DFT results

Within r²SCAN, monoclinic NaScW2O8 (#13) (no spin) is found to have a cell volume per atom of 11.8 Å³ per atom.

Within r²SCAN+rVV10, neutral V_{Y} in tetragonal Y2GaS (#141) is found to have a change in total cell magnetization due to one vacancy of 0.00 μ_B.

Within r²SCAN, β-tungsten (221) is found to have an E_surf of 3.91 J/m^2. Measurements on W (Im-3m) find a mean surface energy of 2.8 J/m² (solid-vapor surface).

cubic SrCa3O4 (#221) (start: r²SCAN) was studied in GW (G0W0 from r²SCAN), where its calculated band-gap energy equals 6.09 eV.